DFT results

[PBEsol (partly with r²SCAN force constants) + T-matrix and Boltzmann transport] 3C-silicon carbide (F-43m), gadolinium replacing silicon, charge -1, no free-carrier scattering, 1e20 defects/cm³ (remark: the same calculation in r2SCAN missed its lab check on dopants that give free carriers; the defect's scattering is probably a little low; from a small supercell, whose images affect the defect strongly): phonon thermal conductivity at 200 K = 191 W/mK, phonon thermal conductivity at 400 K = 133 W/mK, phonon thermal conductivity at 600 K = 101 W/mK
[HSE06-D3(BJ)//r²SCAN+rVV10 with a ωB97M-V cluster correction] α-cristobalite SiO2(101) at a hydroxyl coverage of 4.9 nm⁻² (one OH per silanol Si), reaction O-AlMe2* + OH → O-AlMe(OH)* + Me (ligand's substitution by a radical; following O-H* + AlMe3 → O-AlMe2* + CH4; the grafted Al is bonded to one O and one OH of the surface), 1.63 nm² cell (remark: not checked against measurements): overall reaction energy ΔE (isolated reactants → isolated products) = -2.22 eV, reaction energy ΔE_r before product desorption, referenced to the separated reactants = -2.42 eV, energy of desorption of the volatile reaction product = 0.20 eV